Simulation summary

Task: estimate the RPBE at r2SCAN's lattice result for an Al(i) center in AlN (charge +3, Cs symmetry).
Answer: shortest Al–N bond length at the defect 1.835 angstrom